Calculated properties

crystal & space group & system & functional & remark & mean density of states in a window of roughly ±0.4 eV centred on EF [states/eV per atom] \\
\hline
(11-20)-oriented α-NiS surface & P6_3/mmc, hexagonal & 3.4 Å film & r2SCAN & - & 0.945 \\
AuAg3 & P-6m2, hexagonal & - & PBE & - & 0.296 \\
TiNbRu2 & Fm-3m, cubic & Ag_Ru center, 1 in 16 & r2SCAN & doubtful & 0.744 \\
BaIr2P2 & I4/mmm, tetragonal & - & r2SCAN+rVV10 & - & 0.433 \\